Computed values

When a surface Ru atom (bonded to 9 Ru, and to O of the adsorbate; level with the adsorbate-free surface's top heavy atom; one of 3 alike) beside intact adsorbed O2 on clean Ru(0001) (0.99 nm⁻² coverage) is calculated with r²SCAN on r²SCAN+rVV10 geometries (remark: at best metastable, as a reacted form is lower), the Q_Bader of Ru (ground state) is 0.17 e, the final-state Bader charge of Ru, including the core-hole charge is -0.12 e and the spread of initial-state Ru 3d5/2 binding-energy shifts over like sites (maximum minus minimum) is 0.09 eV.